First-principles data

Ca2MgAu3Ga4 (P-4m2) by DFT-r2SCAN => average atomic basin volume of calcium from Bader analysis 14.4 Å³, average atomic basin volume of magnesium from Bader analysis 6.8 Å³, average atomic basin volume of gold from Bader analysis 29.1 Å³, average atomic basin volume of gallium from Bader analysis 20.2 Å³
NiRuY₂ (#225) by DFT-r2SCAN => average atomic basin volume of yttrium from Bader analysis 15.0 Å³, average atomic basin volume of nickel from Bader analysis 20.7 Å³, average atomic basin volume of ruthenium from Bader analysis 27.2 Å³
Ni5B16 (Pmma) by DFT-r2SCAN => average atomic basin volume of nickel from Bader analysis 8.8 Å³, average atomic basin volume of boron from Bader analysis 6.9 Å³
BaIn₂Li₂Sn₂ (#166) by DFT-r2SCAN => average atomic basin volume of lithium from Bader analysis 4.1 Å³, average atomic basin volume of barium from Bader analysis 30.6 Å³, average atomic basin volume of indium from Bader analysis 32.8 Å³, average atomic basin volume of tin from Bader analysis 41.6 Å³